DFT results

PET-OMat-S (machine-learned potential) run on trigonal SrSnSO6 (P312) finished: C44 = 43.68 GPa, ν_VRH = 0.274, isotropic aggregate VP = 6.155 km/s, S-wave velocity of the polycrystalline material = 3.436 km/s, elastic Debye temperature θD = 481.3 K
PET-OMAD-S (machine-learned potential) run on CsNa2YCl6 (R3) finished: C44 = 7.44 GPa, ν_VRH = 0.309, isotropic aggregate VP = 3.010 km/s, S-wave velocity of the polycrystalline material = 1.581 km/s, elastic Debye temperature θD = 170.9 K